Computed values

gaseous BrNO, name: nitrosyl bromide by ωB97X-D3(BJ) → energy of zero-point vibrations 0.175 eV
gaseous IF⁺, doublet, cation of: iodine monofluoride by ωB97X-D3(BJ) → energy of zero-point vibrations 0.046 eV, ω_harm 747 cm⁻¹
gaseous VO(OiPr)3, name: triisopropoxooxovanadium by ωB97X-D3(BJ) → energy of zero-point vibrations 8.212 eV
gaseous Cu(allyl)2⁺, singlet, cation of: bis(allyl)copper by ωB97X-D3(BJ) → energy of zero-point vibrations 3.889 eV